Simulation summary

Formula; Symmetry; System; Theory; Remark; Result
amorphous SiO2 surface at a coverage of 4.1 OH per nm²; -; "C atom (in a molecule with no bond to the surface; bonded to N and 2 C; C-N 1.36 Å, C-C 1.39 to 1.41 Å) of intact adsorbed benzotriazole, coverage 0.69 per nm²"; r2SCAN ΔSCF on r2SCAN+rVV10 geometries; "its lab check passed, but had no case like this; one small patch, and a learned potential made the glass; the surface is metastable, as it has a lower form"; C 1s XPS binding energy referred to the vacuum level of the surface before adsorption and calibrated to a single measured peak 291.55 eV
Cu (111), bare; -; "tetrakis(dimethylamido)zirconium adsorbed on a full inhibitor layer of butanethiol (bound by BuSH → C4H9S* + ½ H2; 6.1 per nm²), less one molecule per cell,, 1.48 nm² cell, gas at 10 Pa"; transition-state theory on optB88-vdW//r2SCAN+rVV10; "not checked against measurements; with estimated vibrations"; log10 of the equilibrium fractional coverage of the molecular (non-dissociated) precursor state at 250 °C, ignoring its reactions -7.1
InGaZnO4 in the amorphous phase; -; "O atom (bonded to 3 In and 1 Ga; 3.28 Å from the defect) at an O vacancy (charge +2; the missing O was bonded to 2 In, 1 Ga and 1 Zn; nearest metals In at 2.3 Å, In at 2.3 Å, Zn at 2.5 Å, Ga at 2.9 Å and Ga at 3.2 Å)"; DFT (r2SCAN); "not checked against measurements; a learned potential made the glass; without the cell's charged background, about 0.2 eV higher per unit of positive charge; with the core hole its sign may differ"; "O 1s BE shift (initial state only) vs. mean O BE of the defect-free film 0.14 eV; ΔEB(O 1s, initial state) with respect to the same site in the defect-free cell -0.11 eV"
Mo (110), bare; -; "reaction Mo(cht)(CO)3 → Mo(cht)(CO)2* + CO* (Mo(cht)(CO)3 = tricarbonyl(cycloheptatriene)molybdenum) at a full inhibitor layer of aniline (bound by aniline → C6H6N* + ½ H2; 2.6 per nm²), 1.54 nm² cell"; optB88-vdW//r2SCAN+rVV10; "not checked against measurements; a higher saddle may lie on the way; from a constrained structure, not a true saddle"; "transition-state energy relative to the separated reactants 1.28 eV; transition-state energy difference between the inhibited and uninhibited surfaces (inhibited − uninhibited, each at its best site) 5.93 eV"
Ir (fcc) sigma-7 (321)[-111] symmetric tilt grain boundary with Cl solute; -; substituting on the most open Ir site, one solute atom per 0.83 nm²; DFT (r2SCAN); this method missed its lab check; segregation energy from substitutional solution in bulk iridium (negative when the solute is bound) -2.24 eV
elemental silicon; -; point defect Tc_Si, charge 0, spin 1/2, about D2d symmetry, nucleus: Si with 3 Si at 2.36 Å and 1 Tc at 2.37 Å, 2.37 Å from the atom with the most spin, mean of 4 alike; PBEsol on HSE06 geometries; "another electronic state than HSE06's; not a gapped ground state in this method"; atomic spin population (Voronoi partitioning) 0.002 electrons
monoclinic hafnium dioxide; -; Al_Hf–N_O, charge +3, spin 1/2, on the O site with 3 Hf at a mean 2.08 Å, about C1 symmetry, nucleus: O with 1 N at 1.35 Å and 2 Hf at 2.16 to 2.29 Å, 1.35 Å from the atom with the most spin; r2SCAN on HSE06 geometries; in a test radical the isotropic part was over 25% off the all-electron value; "isotropic ¹⁷O hyperfine constant A_iso -18.7 MHz; ¹⁷O dipolar hyperfine coupling T (A∥ = a_iso + 2T) -21.0 MHz"
ion-pair production in the gas phase (e + PtCl4 → PtCl3⁺ + Cl⁻ + e); -; -; PBE0-D3(BJ)//ωB97X-D3(BJ); not checked against measurements; thermochemical onset at 0 K 8.28 eV
dissociation of SiHN(C(CH3)(NCH(CH3)2))(CH(CH3)2)* into iPr-amd* and SiH* on the Co(0001) surface; -; iPr-amd: N,N'-diisopropylacetamidinate; optB88-vdW//rev-vdW-DF2; not checked against measurements; reaction energy E_rxn, non-interacting separate adsorbates -0.07 eV
Ru (0001), bare; -; "reaction HfCp(NMe2)3 → C11H22HfN3* + H* (by C-H scission; HfCp(NMe2)3 = (cyclopentadienyl)tris(dimethylamido)hafnium) at a full inhibitor layer of 2,2,6,6-tetramethyl-3,5-heptanedione (enol) (bound by Hthd → C11H19O2* + ½ H2; 1.9 per nm²), less one molecule per cell,, 1.57 nm² cell"; r2SCAN+rVV10; "not checked against measurements; the inhibitors move aside, over an unknown barrier"; "transition-state energy relative to the separated reactants -1.40 eV; transition-state energy relative to the adsorbed state 0.79 eV; transition-state energy difference between the inhibited and uninhibited surfaces (inhibited − uninhibited, each at its best site) 1.65 eV; final-state energy with products adsorbed, relative to reactants at infinite separation -2.46 eV"
NiSi; Pnma; free-standing 0.17 nm thick (010) film, 1 atomic layer; RPBE on rescaled r2SCAN geometries; "this method missed its lab check on elements' work functions; as cut, the layer is separate chains rather than a bonded sheet; partly reconstructed from the ideal cut"; Φ 4.67 eV
W in place of one N atom 0.8 Å below the N-terminated ε-TaN(10-11) surface; -; W relaxes off the site; rev-vdW-DF2; "this method missed its lab check on pure metals; reference state: metastable, as a structure with a displaced host atom lies over 1 eV lower"; impurity segregation energy, E(this site) − E(same site type 4.8 Å deep) -6.28 eV